We ran r²SCAN+SOC on TiWV2 (space group Fm-3m, cubic) (at 3 GPa) and found that its volume per atom is 14 Å^3/atom.
We ran vdW-DF3-opt2 on BiSbTe2I2 (space group Pm) and found that its volume per atom is 37 Å^3/atom.
We ran r²SCAN on Sn4O2F2IBr (space group Cmm2, orthorhombic) and found that its volume per atom is 23 Å^3/atom.
When Al4AsO3 (space group I4/mmm, tetragonal) is calculated with PBEsol, the volume per atom is 13 Å^3/atom.
We ran HSE06+D3(BJ) on scandium(III) sulfide (space group P-3m1, trigonal) and found that its volume per atom is 20 Å^3/atom.
We ran MACE-MPA-0 (machine-learned potential) on Ca2ScTaO6 (space group I4/m) and found that its volume per atom is 13 Å^3/atom.
When Ga2AgLiTe4 (space group I-4, tetragonal) (+3.6% uniaxial strain along [110]) is calculated with r²SCAN+D4, the volume per atom is 30 Å^3/atom.
We ran OFR2 on Pb2Si3C4Ge (space group R3m, rhombohedral) (at 6 GPa) and found that its volume per atom is 15 Å^3/atom.
We ran r²SCAN on Zn2Ir2LaB (space group P4/mmm, tetragonal) and found that its volume per atom is 16 Å^3/atom.
We ran vdW-DF-cx on RbK4AuP2 (space group R-3m) and found that its volume per atom is 30 Å^3/atom.
We ran PBEsol on ZnPbS2 (space group Pmn2_1, orthorhombic) (at 1 GPa) and found that its volume per atom is 24 Å^3/atom.
When AuPtRhTi (space group Pmmm, orthorhombic) is calculated with r²SCAN+SOC, the volume per atom is 15 Å^3/atom.
When SnSr6O8 (space group Fm-3m, cubic) is calculated with MACE-MPA-0 (machine-learned potential), the volume per atom is 18 Å^3/atom.
We ran r²SCAN+D3(BJ) on SbS2 (space group C2/m, monoclinic) and found that its volume per atom is 25 Å^3/atom.
When ScLiS2 (space group P-3m1, trigonal) is calculated with OFR2, the volume per atom is 18 Å^3/atom.
We ran MS1 on Ta3ZrO6 (space group R-3, rhombohedral) and found that its volume per atom is 14 Å^3/atom.